| Compound | Symmetry | Case | Method | Remark | Isotropic ¹⁷O HFCC [MHz] | ¹⁷O anisotropic hfi parameter (A∥ − a)/2 [MHz] | Nuclear quadrupole coupling constant of ¹⁷O [MHz] | Voronoi spin population of the atom [electrons] |
|---|---|---|---|---|---|---|---|---|
| orthorhombic hafnium oxide | #29 | La-La pair (La_{Hf}–La_{Hf}), charge -1, spin 1/2, about C1 symmetry, nucleus: O with 3 Hf at 2.13 to 2.23 Å and 1 O at 2.25 Å, with the most spin | DD-PBE0 on HSE06 geometries | this charge is never the stable one; the defect's images may have set the spin's place; the electron may be partly the host's own | -55.8 | -84.0 | -7.77 | 0.522 |